Formula & Space group & Method & Remark & Result \\
\hline
Mg₆MnCrO₈ & P4/mmm & r²SCAN+U & - & mean Mg Bader volume 4.6 Å3; mean Mn Bader volume 8.9 Å3; mean Cr Bader volume 9.1 Å3; mean O Bader volume 13.8 Å3 \\
CrF₆ & R3̄ & r²SCAN + SOC & - & valence-band spin-splitting energy 0.00 meV; valence-band spin-splitting coefficient α 0.00 eV Å; magnitude of the conduction-band spin splitting 0.00 meV; linear spin-splitting coefficient of the conduction band 0.00 eV Å \\
Au2Zn2Sb & I4/mmm & r²SCAN & - & colour parameter L* 86; color coordinate a* 0.00; b* value 2; colour coordinate C* (CIELAB) 2 \\
MgV₃I₈ & C2/m & r²SCAN+U+rVV10 & - & largest sphere-integrated spin magnetisation 2.70 μ_B \\
PbBi₂S₄ & Pnma & r²SCAN+rVV10 & - & average Bader charge of Pb 1.11 e; average Bader charge of Bi 1.37 e; average Bader charge of S -0.96 e \\
Y₂MnB₁₀ & Pbam & r²SCAN & - & elastic tensor component C11 324 GPa; elastic tensor component C12 145 GPa; elastic tensor component C13 73.9 GPa; elastic tensor component C22 332 GPa; elastic tensor component C23 73.3 GPa; elastic tensor component C33 424 GPa \\
Th₄Si₂AsSe & I4/mmm & r²SCAN+rVV10 & - & σ_abs/V for a small spherical nanoparticle in water at λ = 400–700 nm 14 μm²/μm³; σ_abs/V for a small spherical nanoparticle in water at λ = 700–1350 nm 11 μm²/μm³ \\
Sr₄PS₂ & Cmcm & r²SCAN+rVV10 & - & ratio of bulk modulus to shear modulus 1.61; compressional wave velocity 4.74 km s⁻¹; transverse speed of sound 2.76 km s⁻¹; vm 3.06 km s⁻¹; θD 293 K; theoretical minimum κL 0.59 W/(m K) \\
Ce₂O(PO₄)₂ & Cmce & r²SCAN & - & principal component of the electric field gradient at the cerium site -11.1 ×10²¹ V/m²; electric field gradient asymmetry η at the cerium nucleus 0.19; principal component of the electric field gradient at the phosphorus site 1.75 ×10²¹ V/m²; electric field gradient asymmetry η at the phosphorus nucleus 0.58 \\
Y3In2Al & P4/mmm & r²SCAN & - & 4d-projected electron count per Y site in the occupied bands 2.2; occupied Y 4d band center relative to the Fermi level -2.12 eV; 5s-projected electron count per In site in the occupied bands 1.2; occupied In 5s band center relative to the Fermi level -6.00 eV; 5p-projected electron count per In site in the occupied bands 2.2; occupied In 5p band center relative to the Fermi level -2.33 eV \\
TiRhIrCu & Pmmm & r²SCAN & - & DOS at the Fermi level 0.81 per eV per atom \\
CsMgPuTe3 & Cmcm & r²SCAN+rVV10 & - & magnitude of the Pu spin magnetic moment with spin-orbit coupling 4.81 μ_B; net spin magnetisation including spin-orbit coupling 4.87 μB per formula unit \\
MgZnBi & C2/m & r²SCAN+rVV10 & - & ħω_p (intraband, unscreened) 3.31 eV; minimum unscreened ħω_p over polarizations 2.63 eV; energy of the lowest plasmon mode 11.72 eV; solar energy absorption of an opaque layer 43 %; T_lum (film thickness 10 nm) 15 %; energy width ΔE of the hyperbolic window 0.06 eV \\
GdYbAg₂ & Fm3̄m & r²SCAN & - & density of states at the Fermi energy including spin-orbit interaction 1.44 per eV per atom \\
W₂Al₃Ge & P1 & r²SCAN & - & ħω_p 2.45 eV; Fermi velocity vF (rms) 4.04 ×10⁵ m/s; ρ0λ product 35.9 ×10⁻¹⁶ Ω m²; min. plasma freq. 2.31 eV; Drude plasma energy (maximum over directions) 2.70 eV; best-axis ρλ 28.4 ×10⁻¹⁶ Ω m² \\
V4Mn3Fe & Pmmm & r²SCAN & - & average Bader charge of V 0.63 e; average Bader charge of Mn -0.57 e; average Bader charge of Fe -0.81 e \\
CaRhSn₅ & P4/mmm & r²SCAN & - & density of states at the Fermi energy including spin-orbit interaction 0.31 per eV per atom \\
Ba₄P₂I & R3̄m & r²SCAN+rVV10 & - & formation energy per atom -1.41 eV atom⁻¹ \\
KTl₂MnBr₆ & P1̄ & r²SCAN+U+rVV10 & - & CBM effective mass 2.10 m_0 \\
PrBi₂O₄I & P4/mmm & r²SCAN shifted to the HSE06 gap & 4f levels left out & calculated absorption onset relative to the band gap 0.47 eV; direct optical absorption onset E_onset at 10 μm⁻¹ 3.41 eV; direct optical absorption coefficient α at λ = 589 nm 0.00 per μm; η_max of an ideal 0.5 μm thick solar cell (direct transitions only) 9.7 % \\
C4H4CdCl2N6 & C2/c & r²SCAN+rVV10 & - & m*h,b 2.2 m_0; m*h,∥c 3.4 m_0 \\
Li4PtGeO6 & C2 & r²SCAN & - & 2p-projected electron count per O site in the occupied bands 5.1; VBM-referenced center of mass of the occupied O 2p partial DOS -3.24 eV \\
Ta₂Ni₂Pt & P4/mbm & r²SCAN & - & ħω_p (intraband, unscreened) 3.93 eV; minimum unscreened ħω_p over polarizations 2.67 eV; energy of the lowest plasmon mode 11.61 eV; solar energy absorption of an opaque layer 46 %; T_lum (film thickness 10 nm) 22 %; energy width ΔE of the hyperbolic window 0.00 eV \\
C₇H₅NSSe & P2₁/c & r²SCAN+rVV10 & - & shortest H–N bond length 1.03 Å; shortest C–H bond length 1.08 Å; shortest C–N bond length 1.34 Å; smallest carbon–carbon separation d_min 1.39 Å; shortest C–S bond length 1.73 Å; shortest C–Se bond length 1.82 Å \\
LaMg₂Ga₂ & P4/mmm & r²SCAN & - & mean La Bader volume 25.3 Å3; mean Mg Bader volume 9.5 Å3; mean Ga Bader volume 35.5 Å3 \\
Na5SnAs3 & P21/c & HSE06 & - & calculated Eg 1.13 eV \\
SrPd₂F₁₁ & I4/mcm & r²SCAN & - & logarithmic volume derivative of the magnetic moment 0.00; incompressibility K 47.7 GPa \\
Na₂CuCl₄ & C2/m & r²SCAN & - & atomic volume 23.8 Å³/atom \\
LaSc2MgPt2 & P-3m1 & r²SCAN & - & interband part of Im ε(ω) at a photon energy of 0.5 eV 53; interband part of Im ε(ω) at a photon energy of 0.75 eV 42; interband part of Im ε(ω) at a photon energy of 1 eV 28; interband part of Im ε(ω) at a photon energy of 1.25 eV 27; interband part of Im ε(ω) at a photon energy of 1.5 eV 20; interband part of Im ε(ω) at a photon energy of 2 eV 17 \\
NiAlTe & R3m & r²SCAN+rVV10 & - & Ni 3d PDOS at EF (states/eV/Ni atom) 0.28; Al 3p PDOS at EF (states/eV/Al atom) 0.10; Te 5s PDOS at EF (states/eV/Te atom) 0.004; Te 5p PDOS at EF (states/eV/Te atom) 0.20 \\
CaCo2(PO4)2 & C2/c & r²SCAN+U & - & K0 90 GPa \\
C8H8Br2 & P21/c & r²SCAN+rVV10 & - & elastic tensor component C46 -0.7 GPa \\